Simulation summary

When the point defect Ca_i in ilmenite-type ZnGeO3 in R-3 is calculated with the study of a defect (r2SCAN, against HSE06's band edges, with one trapped carrier's self-interaction removed), the E_f(defect) at EF = (EV + EC)/2 for the most favorable chemical potentials is 2.86 eV and the energy to form the interstitial from its elemental reservoir at a mid-gap Fermi level is -1.79 eV.
When the point defect H_i in monoclinic AgGeSiP3 in Cm is calculated with the study of a defect (r2SCAN, against HSE06's band edges), the E_f(defect) at EF = (EV + EC)/2 for the most favorable chemical potentials is 1.50 eV.
We ran the study of a defect (r2SCAN, against HSE06's band edges) on the point defect Cr_Ga in cubic lanthanum gallium oxide (La3Ga5O12) in Ia-3d and found that its E_f(defect) at EF = (EV + EC)/2 for the most favorable chemical potentials is 0.04 eV and its E_form (lowest-energy defect site, midgap EF, growth conditions favouring the defect) is 0.04 eV.
We ran the study of a defect (r2SCAN+rVV10, against HSE06's band edges) on the point defect Cd_i in tetragonal cadmium antimonide (CdSb2) in I4122 and found that its E_f(defect) at EF = (EV + EC)/2 for the most favorable chemical potentials is -0.18 eV and its energy to form the interstitial from its elemental reservoir at a mid-gap Fermi level is -0.34 eV.
When the point defect As_S in tetragonal copper beryllium gallium sulfide (CuBe2GaS4) in I-42m is calculated with the study of a defect (r2SCAN, against HSE06's band edges), the E_f(defect) at EF = (EV + EC)/2 for the most favorable chemical potentials is 1.07 eV.
We ran the study of a defect (r2SCAN, against HSE06's band edges) on the point defect Va_Se in monoclinic Ag2Ga2Se3S in C2 and found that its E_f(defect) at EF = (EV + EC)/2 for the most favorable chemical potentials is 1.74 eV.
When interstitial H in Cu2HgSiTe2S2 in C2 is calculated with the study of a defect (r2SCAN, against HSE06's band edges), the E_f(defect) at EF = (EV + EC)/2 for the most favorable chemical potentials is 1.58 eV.
When the point defect Cl_Si in 4H-SiC is calculated with the study of a defect (r2SCAN, against HSE06's band edges), the E_f(defect) at EF = (EV + EC)/2 for the most favorable chemical potentials is 9.34 eV and the E_form (lowest-energy defect site, midgap EF, growth conditions favouring the defect) is 9.34 eV.
When interstitial Pd in beta-CdP2 in P43212 is calculated with the study of a defect (r2SCAN, against HSE06's band edges), the E_f(defect) at EF = (EV + EC)/2 for the most favorable chemical potentials is 1.60 eV and the energy to form the interstitial from its elemental reservoir at a mid-gap Fermi level is 0.65 eV.
We ran the study of a defect (r2SCAN, against HSE06's band edges) on a vanadium dopant on a Ge site in monoclinic Cu2GeO3 in Cc and found that its E_f(defect) at EF = (EV + EC)/2 for the most favorable chemical potentials is -0.28 eV and its E_form (lowest-energy defect site, midgap EF, growth conditions favouring the defect) is -0.28 eV.
We ran the study of a defect (r2SCAN, against HSE06's band edges) on interstitial Ag in DyNbO4 in I41/a and found that its E_f(defect) at EF = (EV + EC)/2 for the most favorable chemical potentials is 4.12 eV and its energy to form the interstitial from its elemental reservoir at a mid-gap Fermi level is 4.12 eV.
We ran the study of a defect (r2SCAN, against HSE06's band edges) on the point defect Ti_Cu in monoclinic Cu2ZnSiTeSe3 in Cm and found that its E_f(defect) at EF = (EV + EC)/2 for the most favorable chemical potentials is 2.47 eV.
When the point defect O_i in rhombohedral Bi3SbTe6 in R-3m is calculated with the study of a defect (r2SCAN+rVV10, against HSE06's band edges), the E_f(defect) at EF = (EV + EC)/2 for the most favorable chemical potentials is 1.41 eV and the energy to form the interstitial from its elemental reservoir at a mid-gap Fermi level is -0.78 eV.
When the point defect Li_i in wurtzite CdSe in P63mc is calculated with the study of a defect (r2SCAN, against HSE06's band edges), the E_f(defect) at EF = (EV + EC)/2 for the most favorable chemical potentials is -0.15 eV and the energy to form the interstitial from its elemental reservoir at a mid-gap Fermi level is -1.53 eV.
When Hg on Sn's site in Cd2SnSiAs4 in I-4 is calculated with the study of a defect (r2SCAN+rVV10, against HSE06's band edges), the E_f(defect) at EF = (EV + EC)/2 for the most favorable chemical potentials is 1.47 eV.
We ran the study of a defect (r2SCAN, against HSE06's band edges) on the point defect Ir_Ge in cubic pyrochlore Y2Ge2O7 and found that its E_f(defect) at EF = (EV + EC)/2 for the most favorable chemical potentials is 0.61 eV.
When the point defect Zn_i in rhombohedral LaAlO3 in R-3c is calculated with the study of a defect (r2SCAN, against HSE06's band edges), the E_f(defect) at EF = (EV + EC)/2 for the most favorable chemical potentials is 5.75 eV and the energy to form the interstitial from its elemental reservoir at a mid-gap Fermi level is 5.75 eV.
When Mo on Mg's site in beta-MgMoO4 in C2/m is calculated with the study of a defect (r2SCAN, against HSE06's band edges), the E_f(defect) at EF = (EV + EC)/2 for the most favorable chemical potentials is 0.49 eV.
When the point defect H_i in monoclinic AgCuIn2Te2Se2 in C2 is calculated with the study of a defect (r2SCAN+rVV10, against HSE06's band edges), the E_f(defect) at EF = (EV + EC)/2 for the most favorable chemical potentials is 1.51 eV.
When the point defect Mg_i in monoclinic Al7BN8 in Cm is calculated with the study of a defect (r2SCAN, against HSE06's band edges), the E_f(defect) at EF = (EV + EC)/2 for the most favorable chemical potentials is 2.40 eV and the energy to form the interstitial from its elemental reservoir at a mid-gap Fermi level is 2.40 eV.
We ran the study of a defect (r2SCAN, against HSE06's band edges) on the point defect H_i in delafossite CuAlO2 in R-3m and found that its E_f(defect) at EF = (EV + EC)/2 for the most favorable chemical potentials is 1.84 eV.
We ran the study of a defect (r2SCAN, against HSE06's band edges) on Ag on Al's site in Cu2Al2Se3S in C2 and found that its E_f(defect) at EF = (EV + EC)/2 for the most favorable chemical potentials is 0.56 eV.
We ran the study of a defect (r2SCAN, against HSE06's band edges) on Co on Cu's site in Cu6Zn3Sn3Se4S8 in Cm and found that its E_f(defect) at EF = (EV + EC)/2 for the most favorable chemical potentials is 0.30 eV.
We ran the study of a defect (r2SCAN+rVV10, against HSE06's band edges) on the point defect As_S in triclinic Sb8Se9S3 in P-1 and found that its E_f(defect) at EF = (EV + EC)/2 for the most favorable chemical potentials is 0.49 eV.